Computed values

compound; space group; method; softest optical mode frequency at q = 0 (negative if unstable) [cm-1]
Sn2TiSe6; R-3; r2SCAN+D3(BJ); -56.31